DFT results

At the LDA level, rhombohedral SrPdBr₆ [R3̄, no. 148] (remark: without LO-TO splitting) shows a highest-frequency Γ mode without LO–TO splitting of 253 cm^-1.
According to MEAM (force field), Co7Al [Fm-3m] (remark: without LO-TO splitting) has a highest-frequency Γ mode without LO–TO splitting of 311 cm^-1.